First-principles data

## RaPtBr$_2$Cl$_4$ (C2, No. 5)
hybrid DFT (HSE06) results
E$_{form}$: -1.27 eV atom⁻¹